{"compound": "niobium disulfide", "space_group": "R-3m", "system": "2D sheet, 1 monolayer", "method": "LDA", "work function [eV]": 5.53}